Calculated properties

Within HSE06, a Si dangling bond (backed by one Ge, one O and one Si) with Sb in place of the Si near the interface of SiO2 on Si0.5Ge0.5(001) strained to Si (within Si0.5Ge0.5, 0.7 Å from interface no. 2) (remark: one site in one model; shallow levels aren't counted) is found to have a thermodynamically stable charge state for all Fermi levels in the Si0.5Ge0.5 gap of 0.00 e.